First-principles data

amorphous SiO<sub>2</sub> surface bearing 4.1 OH groups per nm², RuO4 adsorbed on a full inhibitor layer of benzotriazole (bound by benzotriazole + OH* → C6H4N3* + H2O; 2.1 per nm²), A = 1.45 nm², P = 10 Pa | transition-state theory on rev-vdW-DF2//r²SCAN+rVV10 (remark: not checked against measurements; one patch of a glass that a learned potential made; the slab has a lower form; with estimated vibrations) | log10(equilibrium coverage) of the molecularly adsorbed species at 250 °C, as a fraction of sites and with reactions neglected -7.4
bare amorphous InGaZnO4, etch step CH2F2(g) → CH2F (on 1 O) + F (on 2 Zn) (CH2F2 breaking its C-F bond), 1.16 nm² cell | rev-vdW-DF2//r²SCAN+rVV10 (remark: not checked against measurements; one patch of a glass that a learned potential made) | reactant adsorption energy (negative if bound) -0.67 eV | reaction energy from separated reactants to product -1.47 eV